Computed values

[LDA] IrNiHf₂ [#225]: mean density of states in a window of roughly ±0.2 eV centred on E_F = 0.818 states/eV per atom
[PBEsol] PtCuMoW [#47]: mean density of states in a window of roughly ±0.2 eV centred on E_F = 0.762 states/eV per atom, mean Fermi speed = 4.152 10⁵ m/s, arithmetic mean of the Voigt and Reuss shear moduli = 99.15 GPa, Hill-averaged Young's modulus = 265.3 GPa, isotropic Poisson ratio (VRH) = 0.338, polycrystalline P-wave velocity = 5.088 km/s